Computed values

formula & space group & system & theory & remark & result \\
\hline
ScPdAuZn & F-43m & (110) slab, 13.5 Å thin film & DFT (LDA) & - & density of states within about 0.2 eV of the Fermi energy 0.541 states/eV per atom \\
AuZnGe & F-43m & - & SevenNet-l3i5 (machine-learned potential) & - & polycrystalline longitudinal elastic wave velocity vl 2.976 km/s; polycrystalline transverse sound velocity 0.540 km/s; elastic Debye temperature θD 68.19 K \\
CaAu6Zn6 & C2/m & Zn-site Ga (Ga(Zn)) (site 2 of 2), substituted fraction x = 1/12 & SOGGA & doubtful: it includes the strain energy of another functional's geometry & substitution energy 0.06 eV \\
Ge4Si3 & Cm & neutral interstitial Li (Li(i)), 42-atom supercell, Ge-rich conditions & PET-OMAD-S (machine-learned potential) & - & formation energy -0.07 eV \\
AgAsSe & Pnma & - & DFT-r2SCAN & - & ΔEf -0.09 eV atom⁻¹ \\
RhPd2In6 & P-3m1 & - & MS1 & - & density of states within about 0.2 eV of the Fermi energy 0.421 states/eV per atom \\
TlTaF6 & Fm-3m & Ta-site Zr (Zr(Ta)), substituted fraction x = 1/4 & DFT-HSE06 & doubtful: the run may have ended in a false, metastable or unconverged electronic or spin state & calculated max. energy gap near EF 4.297 eV; calculated electronic gap between occupied and empty levels 0.000 eV; net μ_spin per cell 0.307 Bohr magnetons; largest local magnetic moment (spin contribution) 0.248 Bohr magnetons \\
In5AlNP5 & Cm & neutral P-site vacancy (V(P)) (site 3 of 5), 24-atom cell, chemical potentials of the pure elements & DFT-HSE06 & doubtful: it includes the strain energy of another functional's geometry & formation energy 2.75 eV \\
SnZnS2 & Cm & freestanding sheet, 2-layer & r2SCAN+D3(BJ) & - & electron band mass 0.40 m_e \\
ZrSnTe4 & P2/m & - & r2SCAN+D3(BJ) & - & V/N 32.3 Å^3/atom \\
V3InC2 & P6_3/mmc & neutral In-site vacancy (v(In)), 48-atom cell, chemical potentials of the pure elements & PET-OMAD-S (machine-learned potential) & - & formation energy 1.50 eV \\
BaMgS2 & Pnma & (100) slab, 10.7 Å thin film & HISS+SOC & - & calculated direct gap Eg,dir 2.815 eV \\
Ti23PbAl8O4 & P4mm & - & PBEsol+DMFT & - & long-time d-shell moment in the paramagnet (maximum over sites) 0.287 Bohr magnetons; largest unscreened (instantaneous) d-shell local moment 1.661 Bohr magnetons \\
LaYP2 & R-3m & P-site Se (Se(P)), doped with 12.5% selenium & optB88-vdW & - & density of states within about 0.4 eV of the Fermi energy 0.171 states/eV per atom \\
ScVSb & Pnma & (001) slab, 12.6 Å thin film & DFT-HSE06 & - & work function φ 3.63 eV \\
TiAu & P4/mmm & Ti-site Hf (Hf(Ti)), substituted fraction x = 1/16 & BEEF-vdW & - & density of states within about 0.4 eV of the Fermi energy 1.265 states/eV per atom \\